Computed values

Task: estimate the DFT (r2SCAN) result for an O atom (bonded to 3 Ga; 3.00 Å from the defect) at an O vacancy holding one H (charge +1; as H on metal; the missing O was bonded to 1 In and 2 Ga; nearest metals Ga at 1.8 Å, In at 2.2 Å, Ga at 2.3 Å, Ga at 3.4 Å and Ga at 3.7 Å) in non-crystalline In-Ga oxide of metal composition In:Ga = 1:5 (remark: not checked against measurements; a learned potential made the glass; without the cell's charged background, about 0.2 eV higher per unit of positive charge; with the core hole its sign may differ).
Answer: O 1s binding energy shift in the initial-state approximation, relative to the O mean in the pristine film -0.10 eV and ΔE_B(O 1s, initial state) with respect to the same site in the defect-free cell 0.15 eV

Q: What does DFT (r2SCAN) give for nitrogen substituting for oxygen in amorphous InGaZnO4 (mean over sites) (remark: a learned potential made the glass; not checked against measurements, and a related check on crystals missed)?
A: The (+1/−1) CTL above the VBM is 0.63 eV.

Q: What does HSE06 ΔSCF on r2SCAN+rVV10 geometries give for a Cl atom (in Cl3Hf; bonded to Hf) of the adsorbed product of the step O-H* + HfCl4 → O-HfCl3* + HCl on OH-terminated m-HfO2(-111) (terminal OH: 2.3 nm⁻², bridging OH: 2.3 nm⁻²) (coverage 0.76 per nm²) (remark: its lab check passed, but had no case like this; the product may have lower forms)?
A: The binding energy E_b of the chlorine 2p3/2 level with respect to the vacuum level of the surface without adsorbates (calibrated to one measured line) is 203.81 eV.

Q: What does hybrid DFT (HSE06) give for near-interfacial H_i defect in an a-Al2O3/a-InGaZnO4 stack (6.5 Å into the amorphous InGaZnO4 from interface 2, bonded to 1 O at charge +1, bonded to 2 Zn at charge -1, Fermi level at the VBM of amorphous InGaZnO4, against H2 molecules) (remark: one site in one model; not checked against measurements)?
A: The formation energy, charge state +1 is -3.15 eV and the formation energy, charge state -1 is 4.07 eV.

Q: What does DFT (r2SCAN) give for an Au interstitial (Au_i) in orthorhombic Si2Ti (Fddd) (remark: not checked against measurements)?
A: The Au defect formation energy (reference: elemental bulk Au) is 3.21 eV.

Q: What does rev-vdW-DF2 give for the surface reaction Al(CH3)2Cl_ads → Al(CH3)Cl_ads + CH3_ads over Cu(111) (remark: this method missed its lab check)?
A: The forward activation barrier from the adsorbed reactant is 0.48 eV and the TS energy vs. gas-phase reactant is -0.54 eV.

Task: estimate the ωB97M-V//PBE0-D3(BJ) result for the gas-phase reaction Ti(iPr)4 → Ti(iPr)3 + iPr.
Answer: bond dissociation enthalpy (BDE) at 298 K 231.3 kJ mol⁻¹, ΔG_r at 298 K and 1 bar 174 kJ mol⁻¹, ΔG_r at 500 K and 1 bar 134 kJ mol⁻¹ and ΔG_r at 700 K and 1 bar 94 kJ mol⁻¹

Q: What does HISS give for interstitial H near SiO2 on the (0001) and (000-1) faces of 4H-SiC (4.7 Å into the 4H-SiC from interface 2, the C face, (000-1), of 4H-SiC against SiO2, bonded to 1 C + 1 Si at charge +1, bonded to 3 Si at charge -1) (remark: one site in one model; the same calculation in HSE06 missed its lab check)?
A: The E_t − E_v (+1/-1), 4H-SiC is 2.13 eV.

Q: What does harmonic transition-state theory on optB88-vdW//rev-vdW-DF2 give for CH3CH2OH* → CH2CH2OH* + H* on Mo(110) already carrying 5.3 × 10¹⁴ Br adatoms/cm² (1.12 nm² cell) (remark: the same calculation in rev-vdW-DF2 missed its lab check on clean surfaces' barriers; any barrier to entering the layer is left out)?
A: The log10 of the reactive sticking probability at 300 °C, assuming no blocking by the layer is -6.3.

Q: What does harmonic transition-state theory on rev-vdW-DF2 give for the dissociation of adsorbed ZnCl into adsorbed Zn and Cl on Ni(111) (remark: this method missed its lab check on barriers)?
A: The log₁₀ of the forward rate constant k_f (s⁻¹) at 200 °C is 10.1, the log₁₀ of the forward rate constant k_f (s⁻¹) at 300 °C is 10.4, the log₁₀ of the forward rate constant k_f (s⁻¹) at 400 °C is 10.7 and the 300 °C reverse rate constant per site at unit coverages, log10(k/s⁻¹) is 9.2.

Task: estimate the B2GP-PLYP-D3(BJ)//ωB97X-D3(BJ) result for the reaction RhCl2Br(g) + e⁻ → RhClBr⁺(g) + Cl(g) + 2e⁻ (remark: not checked against measurements; a ground state's spin is unsure; spin-contaminated).
Answer: thermochemical threshold E_th(0 K) 12.13 eV

Task: estimate the a collision-limit estimate on PBE0-D3(BJ) result for the gas-phase reaction Si(SiH3)(OMe)3 → Si(SiH3)(OMe)2 + OMe (remark: not checked against measurements).
Answer: log₁₀ of the upper-bound high-pressure-limit rate coefficient in s⁻¹ at 200 °C -31.3, log₁₀ of the upper-bound high-pressure-limit rate coefficient in s⁻¹ at 300 °C -22.5 and log₁₀ of the upper-bound high-pressure-limit rate coefficient in s⁻¹ at 400 °C -16.2

Task: estimate the RPBE//rev-vdW-DF2 result for CH2CHCCH/Al3Ta(110) (Al-terminated) (remark: the same calculation in rev-vdW-DF2 missed its lab check on binding energies).
Answer: adsorption Gibbs free energy ΔG_ads(T, p) at T = 200 °C and p = 10 Pa, harmonic approximation 0.29 eV, adsorption Gibbs free energy ΔG_ads(T, p) at T = 300 °C and p = 10 Pa, harmonic approximation 0.60 eV and adsorption Gibbs free energy ΔG_ads(T, p) at T = 400 °C and p = 10 Pa, harmonic approximation 0.91 eV

Q: What does DFT-PBEsol give for the twin boundary on (22-45) in WC-type MoP (remark: not checked against measurements)?
A: The grain-boundary energy, γ_GB is 1.838 J/m².

Task: estimate the DFT-PBEsol result for the band of the bend of SiH bonded to three Ge (2 modes per cell) at the reacting site before the step Si-H* + SiMe3(NMe2) → Si-SiMe3* + HNMe2 on H-terminated Si0.5Ge0.5(100)-(2×1) (one H per dimer atom) (1.2 nm² cell) (remark: not checked against measurements; one random arrangement of the alloy).
Answer: infrared intensity I_⊥ (per cell, field perpendicular to the surface plane) 0.3 km/mol

Task: estimate the DFT-PBEsol result for the type-B close-packed step edge with a triangular microfacet on the N-terminated (111) face of cubic NTi (Fm-3m) (unreconstructed, one layer high, from the vicinal (553) surface with terraces 11.2 Å wide, second lowest-energy edge termination in PBEsol at midway chemical potentials, whose least coordinated atom is N with 2 neighbours, with 0.33 more N atoms per period than the crystal and its terraces would have) (remark: may include a rearrangement that the flat terrace's cell can't make).
Answer: step relaxation energy per period (unrelaxed minus relaxed) 176 meV

Q: What does r2SCAN+rVV10 with PBEsol's Born charges and ε∞ give for perovskite SrTiO3 with 1 Zr for Ti in 4 formula units ((110) film clamped to the lattice of SrRuO3, space group P1, pseudocubic axes a ≤ b, single domain at 0 K and fixed strain) (remark: this method missed its lab check; for one orientation of the dopants; seems to include a switch that may be irreversible; the cell is polar, so this may be a frozen ferroelectric's response; r2SCAN+rVV10 missed a lab check of how strain shifts anatase's soft mode; omits the quantum motion that keeps real SrTiO3 non-polar)?
A: The out-of-plane polarization change ΔP_⊥ under a field of 1 MV/cm applied in the softer sense is 20.81 μC/cm2 and the out-of-plane energy storage density at 1 MV/cm (softer polarity) is 3.23 J/cm³.

Q: What does DFT (r2SCAN) give for Sb-substituted R3m InGaZnO4 (Ga-site fraction 4%, dopant density 4.9×10²⁰ cm⁻³) (crystal with Ga and Zn in separate layers, periodic array of neutral dopants, at the undoped r2SCAN lattice) (remark: not checked against measurements)?
A: The mean linear eigenstrain of the cell is 0.229 %, the c-axis strain ε_c for an unconstrained cell is 0.199 %, the strain normal to the c axis if the cell were allowed to relax is 0.244 %, the dopant-induced linear strain normalized to dopant density is 4.67 Å³ and the calculated band gap change due to dopant-induced lattice strain alone is -0.026 eV.

Q: What does ωB97M-V//ωB97X-D3(BJ) give for the gas-phase dissociation HNEt2⁺ → CH3CH2NHCH2⁺ + CH3 (parent molecule: diethylamine) (remark: not checked against measurements)?
A: The dissociation energy (T = 0 K) is 1.19 eV.

Task: estimate the r2SCAN+rVV10 result for P42/nmc ZrO2 containing 6.25 cation% Ge and non-compensating O vacancies on 1.56% of the O sublattice (stress-free, one quasi-random Zr30Ge2O63 cell) (remark: not checked against measurements).
Answer: shortest pseudocubic lattice parameter 5.076 Å, middle pseudocubic lattice parameter 5.078 Å and length of the longest pseudocubic cell edge 5.200 Å

Task: estimate the DD-PBE0 result for an O vacancy holding one H in amorphous Ga-Zn oxide (Ga:Zn = 5:1) (remark: a learned potential made the glass; not checked against measurements).
Answer: standard deviation over vacancy sites of the energy change per H on trapping H from H2 gas, charge 0 for the empty and +1 for the filled vacancy, Fermi level at the conduction band minimum (CBM) 0.47 eV and standard deviation over vacancy sites of the energy change per H on trapping H from H2 gas, charge +2 for the empty and +1 for the filled vacancy, Fermi level at the conduction band minimum (CBM) 0.63 eV

Task: estimate the CCSD(T)//ωB97X-D3(BJ) result for Ir⁻ formation via the gas-phase ion-pair process Ir(NH3) + e → Ir⁻ + NH3⁺ + e (remark: not checked against measurements).
Answer: thermochemical threshold E_th(0 K) 9.53 eV

Q: What does binary-encounter-Bethe (BEB) theory on Hartree-Fock orbitals with an ωB97M-V threshold give for gaseous PFCl (name: chlorofluorophosphorus) (remark: not checked against measurements)?
A: The total electron-impact ionization cross section at 10 eV is 0.125 Å², the total electron-impact ionization cross section at 12 eV is 0.331 Å², the total electron-impact ionization cross section at 15 eV is 0.973 Å², the total electron-impact ionization cross section at 20 eV is 2.39 Å², the total electron-impact ionization cross section at 30 eV is 4.59 Å² and the total electron-impact ionization cross section at 50 eV is 6.46 Å².

Q: What does ωB97M-V//r2SCAN+rVV10 with a CCSD(T) cluster correction give for the etch step (*Si)GeH2Cl + HF(g) + H2O(g) → *SiH + GeH2ClF(g) + H2O(g) (HF breaking the last Ge-Si back bond, with H2O as the proton's relay) on Si(111) with one H on each top Si atom (1.15 nm² cell) (remark: r2SCAN+rVV10 missed its lab check on barriers)?
A: The ΔE‡ relative to the adsorbed state is 2.13 eV, the E_TS relative to the separated reactants is 1.42 eV and the E_a,rev (from the adsorbed products) is 1.91 eV.